First-principles data

LiAg2AuSi2P4 (C2)
functional: r²SCAN
magnetic moment per atom: 0.00 μB per atom

YCoC (P42/mmc, No. 131), (1 0 2)-oriented surface
functional: r²SCAN
work function Φ: 3.60 eV

SrAuO2 (C2/m, No. 12)
functional: an optimally tuned hybrid with spin-orbit coupling
calculated band gap: 3.11 eV

NdHO (F-43m, No. 216)
functional: r2SCAN+rVV10
crystal density: 6.35 g/cm^3
energy above the lowest-energy combination of other phases: 35 meV atom⁻¹

Ti4C3O (Pm-3m, No. 221)
functional: r²SCAN
minimum over directions of the r2SCAN phonon-limited resistivity ρ at 300 K: 19.89 μΩ·cm
resistivity ratio of the least conductive to the most conductive direction at the r2SCAN level: 1.00
electron-phonon resistivity at 77 K in the Ziman approximation: 1.32 μΩ·cm
temperature coefficient of resistivity (TCR) due to electron-phonon scattering at 300 K, calculated with r2SCAN: 0.467 % per K
electron transport lifetime τtr at 300 K (Drude model, r2SCAN): 9.1 fs
unscreened plasma frequency ωp from the r²SCAN functional: 5.21 eV

ZnInGeAs3 (C2221), temperature: 300
functional: Boltzmann equation in r2SCAN+rVV10
average κ_lat (r2SCAN+vdW, 300 K): 12.3 W/m·K
lattice thermal conductivity along the least conductive direction at 300 K (BTE, r2SCAN): 10.47 W/m·K
max/min LTC anisotropy at 300 K (DFT-r2SCAN + BTE): 1.27
average relative linewidth ⟨Γ/ω⟩ at 300 K from the r2SCAN phonon Boltzmann equation: 0.90 %
wave-like tunneling fraction of the lattice thermal conductivity at 300 K from the Boltzmann transport equation with r2SCAN: 1.00 %

CaVO2 (R-3m, No. 166)
functional: r2SCAN+U
G-modulus: 98 GPa
Young modulus: 240 GPa

ordered CdSb0.5As0.5 (Pca21, No. 29), pair: As Sb
functional: PET-MAD, in a cluster expansion on structures that the potential relaxed and DFT didn't
disordering temperature T_dis (MLIP-CE): 220 K
temperature for complete loss of chemical long-range order from an MLIP cluster expansion (CE): 220 K
anti-site defect concentration at T = 1000 K (MLIP-trained CE): 50 %
ordering energy from an MLIP-based cluster expansion: 8 meV atom⁻¹

LaMg12 (I4/mmm)
functional: linear response in r2SCAN
EPC constant λ calculated with r2SCAN: 0.20

stannite-type Cu2ZnGeSe4
functional: HSE
magnetic moment per atom: 0.00 μB per atom

BaSrSi (Pnma, No. 62), start: r²SCAN
functional: GW (G0W0@r2SCAN)
calculated band gap: 0.37 eV

Te5Se (I4/mmm, No. 139)
functional: r2SCAN+rVV10
spectral bandwidth of optical hyperbolicity: 0.00 eV
C*: 0.0
CIE L*: 99
CIELAB a*: 0.00
colour coordinate b*: 0.0
smallest eigenvalue of the plasma frequency tensor: 8.48 eV

Hg2MoO4 (P2/c, No. 13), (1 0 -2)-oriented surface
functional: r²SCAN
IP: 7.06 eV

BeSiP2 (Pca21), temperature: 300
functional: r²SCAN
κL along the highest-κ direction at 300 K (r2SCAN, BTE): 99.84 W/m·K
isotopically pure average lattice thermal conductivity at 300 K (r2SCAN, BTE): 93.78 W/m·K
fractional four-phonon contribution to the inverse lifetime of heat-carrying phonons at 300 K from Boltzmann transport theory at the r2SCAN level: 4.3 %
κ-weighted median phonon MFP (r2SCAN, BTE, 300 K): 570.4 nm
a-axis lattice thermal conductivity at 300 K (r2SCAN, phonon BTE): 99.84 W/m·K
phonon thermal conductivity along b at 300 K from r²SCAN Boltzmann transport calculations: 93.86 W/m·K

K2NaSbSe2S2 (Fmm2, No. 42)
functional: r2SCAN+rVV10
G-modulus: 9 GPa
Young modulus: 24 GPa

GaSi2AsTe6 (R3), temperature: 600, bands: hse06, carriers: holes, doping: 19
functional: r2SCAN's bands fitted to HSE06's (with spin-orbit coupling)
Eg of the adopted band structure in HSE06 with spin-orbit interaction: 0.69 eV

Pd2Si (Pnma, No. 62)
functional: r²SCAN
magnetic moment per atom: 0.00 μB per atom

MnAg7 (Fm-3m, No. 225), double counting: fixed, bands: r2scan, kelvin: 600
functional: r2SCAN+DMFT at 600 K with a fixed double counting
relative change in resistivity for a tenfold reduction in the assumed scattering rate: 33 %
DMFT-calculated S²/ρ in the PM phase at 600 K: 29.2 μW/(cm K²)
κe(600 K) from paramagnetic DMFT: 42.9 W/m·K

Ti2NbO6 (C2/m)
functional: r2SCAN+U
crystal density: 4.82 g/cm^3
energy above the lowest-energy combination of other phases: 25 meV atom⁻¹
density of states at the Fermi level: 0.19 per eV per atom

LiGeTaO5 (P21/c, No. 14)
functional: r2SCAN+rVV10
crystal density: 5.59 g/cm^3
energy above the lowest-energy combination of other phases: 41 meV atom⁻¹
E_coh per atom: 6.07 eV per atom

Pd6PH3 (P4mm, No. 99)
functional: r²SCAN
crystal density: 9.89 g/cm^3
energy above the lowest-energy combination of other phases: 36 meV atom⁻¹
E_coh per atom: 3.73 eV per atom
density of states at the Fermi level: 0.24 per eV per atom

Ti4SiC3 (R-3m, No. 166)
functional: r²SCAN
cell volume per atom: 11.5 Å³/atom

WReB (P4/mbm, No. 127), compare: mixture
functional: BEEF-vdW against the same mixture relaxed again
formation energy from competing phases (BEEF-vdW): 45 meV atom⁻¹

YMg2Si2 (P4/mmm)
functional: r²SCAN
magnetic moment per atom: 0.00 μB per atom